Calculated properties

Within DFT (r2SCAN), O substituting for C (next to 6 V) in VTaCSi in P-3m1 (1 in 8) is found to have a lattice constant a of 3.102 Å, a lattice constant c of 12.02 Å, a mean distance from the doped site to its 6 nearest neighbours of 2.123 Å and a change in volume per atom of 0.310 %.
Within hybrid DFT (HSE06), a Sc atom occupying an Y lattice site (ScY) in beta-YDS (10% Sc doping) is found to have a lattice constant a of 6.829 Å, a lattice constant b of 8.942 Å, a lattice constant c of 4.728 Å, a mean distance from the doped site to its 6 nearest neighbours of 2.143 Å and a change in volume per atom of -1.334 %.
Within DFT (r2SCAN), Ga4NP2As in Pmm2, #25 is found to have a lattice constant a of 3.740 Å, a lattice constant b of 3.742 Å and a lattice constant c of 10.43 Å.
Within DFT (r2SCAN), a Mo atom occupying a Ga lattice site (MoGa) in GaInS3 in P61, #169 (1 of 6 replaced) is found to have a lattice constant a of 6.817 Å, a lattice constant c of 18.09 Å, a mean distance from the doped site to its 4 nearest neighbours of 2.300 Å and a change in volume per atom of 1.304 %.